According to r2SCAN + spin-orbit coupling, CB electrons in cubic WCaSr2O6 has a Seebeck coefficient at 600 K (doping 1e+18 per cm³) of -742 μV/K, a Seebeck coefficient at 600 K (doping 1e+19 per cm³) of -544 μV/K, a Seebeck coefficient at 600 K (doping 1e+20 per cm³) of -347 μV/K and a Seebeck coefficient at 600 K (doping 1e+21 per cm³) of -157 μV/K. According to r²SCAN, Pt2PdIn (space group P4/mmm) has an electron phonon coupling lambda of 0.39, a three lowest branches share of lambda of 55 %, a superconducting temperature of 0.14 K, a superconducting temperature anisotropic of 0.22 K, a superconducting temperature by McMillan's formula of 0.16 K and a superconducting temperature by Allen and Dynes formula of 0.16 K. According to r²SCAN, B20 AlPt has a formation energy of -1.11 eV/atom. Experiment gives it a formation enthalpy of -47.95 kcal/mol (298 K). According to r²SCAN, cubic In3La (space group Pm-3m, #221) (remark: without LO-TO splitting) has a highest zone-center phonon frequency of 143 cm-1. According to HSE, monoclinic Ag5LaS4 (space group C2/m, #12) has an electronic permittivity of 7.08, a refractive index of 2.66, a birefringence of 0.123, a reflectance below the gap of 0.206 and an electronic polarisability of 35.5 Å³ per formula unit. At the r2SCAN + spin-orbit coupling level, holes in BaMg(CO3)2 (space group R-3m) shows a highest power factor over relaxation time (300 K) of 8.1 ×10¹⁰ W/(m K² s), a highest power factor over relaxation time (600 K) of 20 ×10¹⁰ W/(m K² s) and a highest power factor over relaxation time (900 K) of 33 ×10¹⁰ W/(m K² s). According to r²SCAN, B19 IrW (temp. 600 K) has a median speed (heat carriers along the worst direction) of 1.4 km/s and a median lifetime (heat carriers along the worst direction) of 15 ps. According to HSE06 + spin-orbit coupling, tetragonal Al2GeTe (space group I-42d, #122) has a undoped carriers of each sign (900 K) of 8.7e+15 per cm³. At the r²SCAN level, CaYCuSe3 (space group Cmcm) shows a mean longitudinal polar phonon of 27 meV. According to r2SCAN + spin-orbit coupling, orthorhombic Bi2SrBa2 (space group Cmc2_1, #36) (remark: The undoped crystal's own electrons and holes change the coefficient by 10 μV/K or more up to 10¹⁹ per cm³ at 900 K, and the second set's often at heavier doping and lower temperature too. Those values hang on the gap, and on giving electrons and holes the same relaxation time. r2SCAN usually makes a gap too narrow. HSE06 gives these bands a gap of 0.88 eV) has a undoped conductivity over relaxation time (a, 600 K) of 0.0043 ×10¹⁸ per Ω m s, a undoped conductivity over relaxation time (a, 900 K) of 0.090 ×10¹⁸ per Ω m s, a undoped conductivity over relaxation time (b, 600 K) of 0.00099 ×10¹⁸ per Ω m s, a undoped conductivity over relaxation time (b, 900 K) of 0.022 ×10¹⁸ per Ω m s, a undoped conductivity over relaxation time (c, 600 K) of 0.0019 ×10¹⁸ per Ω m s and a undoped conductivity over relaxation time (c, 900 K) of 0.038 ×10¹⁸ per Ω m s. At the r2SCAN + spin-orbit coupling level, hole-type charge carriers in rhombohedral Rb3B12H12Br (space group R-3m, #166) shows a Seebeck coefficient at 300 K (doping 1e+18 per cm³) of 711 μV/K, a Seebeck coefficient at 300 K (doping 1e+19 per cm³) of 513 μV/K, a Seebeck coefficient at 300 K (doping 1e+20 per cm³) of 316 μV/K and a Seebeck coefficient at 300 K (doping 1e+21 per cm³) of 124 μV/K. According to HSE06 + spin-orbit coupling, cubic antiperovskite Sr3PN has a undoped conductivity over relaxation time (600 K) of 2e-05 ×10¹⁸ per Ω m s and a undoped conductivity over relaxation time (900 K) of 0.0025 ×10¹⁸ per Ω m s. According to HSE06 + spin-orbit coupling, CB electrons in α-Bi2O5Se (space group Aem2, #39) has a Seebeck coefficient at 600 K (doping 1e+18 per cm³) of -636 μV/K, a Seebeck coefficient at 600 K (doping 1e+19 per cm³) of -438 μV/K, a Seebeck coefficient at 600 K (doping 1e+20 per cm³) of -244 μV/K and a Seebeck coefficient at 600 K (doping 1e+21 per cm³) of -71 μV/K. At the r²SCAN level, cubic V4MgS8 (space group F-43m, #216) (temp. 300 K) shows a median free path (heat carriers) of 100 nm, a median speed (heat carriers) of 3.2 km/s and a median lifetime (heat carriers) of 25 ps. At the r2SCAN + spin-orbit coupling level, hole-type charge carriers in orthorhombic SnCdAg2Te2Se2 (space group Fmm2, #42) (remark: The undoped crystal's own electrons and holes change the coefficient by 10 μV/K or more up to 10¹⁹ per cm³ at 300 K, up to 10²⁰ at 600 K and up to 10²⁰ at 900 K, and the second set's often at heavier doping and lower temperature too. Those values, of which some even have their sign reversed, hang on the gap, and on giving electrons and holes the same relaxation time. r2SCAN usually makes a gap too narrow. HSE06 gives these bands a gap of 0.35 eV) shows a highest power factor over relaxation time (300 K) of 13 ×10¹⁰ W/(m K² s), a highest power factor over relaxation time (600 K) of 33 ×10¹⁰ W/(m K² s) and a highest power factor over relaxation time (900 K) of 48 ×10¹⁰ W/(m K² s). At the r²SCAN level, rhombohedral CaPtB2O6 (space group R-3, #148) shows a rms displacement at 298 K (O, c) of 0.094 Å and a rms displacement at 298 K (O, perpendicular to c) of 0.072 Å. According to r2SCAN+rVV10 and r2SCAN, hexagonal InK6Te4Cl (space group P6_3mc, #186) has an elastic constant (C11) of 36.9 GPa, an elastic constant (C12) of 12.7 GPa, an elastic constant (C13) of 10.3 GPa, an elastic constant (C33) of 17.9 GPa and an elastic constant (C44) of 10.2 GPa. At the HSE level, tetragonal CuCa2O2F2 (space group I4/mmm, #139) shows an electronic permittivity of 3.47, a refractive index of 1.86, a birefringence of 0.327, a reflectance below the gap of 0.091 and an electronic polarisability of 9.35 Å³ per formula unit. At the r2SCAN+U and HSE06 level, FeHoO3 perovskite shows a static dielectric constant of 23.5. According to r2SCAN+U, ZnVO3 (space group Cmcm) has a mean phonon frequency (Zn) of 185 cm-1, a mean phonon frequency (V) of 378 cm-1 and a mean phonon frequency (O) of 434 cm-1. At the r²SCAN level, triclinic Al3Sr3N5 (space group P-1, #2) (temp. 600 K) shows a frequency below which heat is carried in 100 nm grains (50%) of 65 cm-1 and a frequency below which heat is carried in 100 nm grains (90%) of 395 cm-1. At the r²SCAN level, monoclinic AgGeSbO5 (space group C2/c, #15) (temp. 600 K) shows a cubic forces at classical thermal displacements percent of harmonic of 22, a four phonon percent of heat carrying phonons scattering of 28 and a tunnelling percent of conductivity of 37. According to r²SCAN, trigonal NiNaIO6 (space group P312, #149) (temp. 300 K) has a lattice thermal conductivity (a) of 19 W/(m K), a lattice thermal conductivity (b) of 19 W/(m K) and a lattice thermal conductivity (c) of 1.6 W/(m K). At the r2SCAN+rVV10 level, Lu2CCl2 (space group R-3m) shows a volume of 20.0 Å³/atom. At the r2SCAN+rVV10 level, hexagonal Mo2Te3Se (space group P-6m2, #187) (temp. 600 K) shows a lattice thermal conductivity within one 100 nm grain (a) of 9.0 W/(m K), a lattice thermal conductivity within one 100 nm grain (b) of 9.0 W/(m K) and a lattice thermal conductivity within one 100 nm grain (c) of 0.29 W/(m K). At the r²SCAN level, the Zn 2p photoelectron line of tetragonal Zn4Ag8La (space group I4/mmm, #139) (reference: zinc, in space group 194) shows a binding energy from the Fermi level of 1021.55 eV, a binding energy shift of -0.25 eV, an initial state part of the shift of -0.29 eV and a screening part of the shift of 0.04 eV. At the r2SCAN+U level, MnTiO3 (space group Cmcm) (at 300 K) shows a lattice thermal conductivity within one 100 nm grain (a) of 3.7 W/(m K), a lattice thermal conductivity within one 100 nm grain (b) of 3.1 W/(m K) and a lattice thermal conductivity within one 100 nm grain (c) of 6.0 W/(m K). According to r²SCAN, rhombohedral Sc8CN3 (space group R-3m, #166) has a plasma energy of 3.3 eV, a root mean square Fermi speed of 0.35 ×10⁶ m/s, a states of both spins at Fermi level of 0.57 per eV per atom, an electron phonon coupling lambda of 0.27, a transport electron phonon coupling of 0.29 and a phonon energy below which half of the transport coupling lies of 34 meV. According to HSE06 + spin-orbit coupling, tetragonal In2AgAsTe2 (space group I-4m2, #119) has a undoped Seebeck coefficient (300 K) of -436 μV/K, a undoped Seebeck coefficient (600 K) of -238 μV/K and a undoped Seebeck coefficient (900 K) of -162 μV/K. According to r²SCAN, tetragonal InCu2Lu2 (space group P4/mbm, #127) has a plasma energy (a) of 3.6 eV and a plasma energy (c) of 5.8 eV. At the r²SCAN level, monoclinic MnCo4S8 (space group C2/m, #12) (temp. 300 K) shows a frequency below which heat is carried (50%) of 80 cm-1 and a frequency below which heat is carried (90%) of 157 cm-1. At the r²SCAN level, trigonal BiBaSbO6 (space group P-31c, #163) (temp. 300 K) shows a median free path (heat carriers) of 26 nm, a median speed (heat carriers) of 2.2 km/s and a median lifetime (heat carriers) of 13 ps.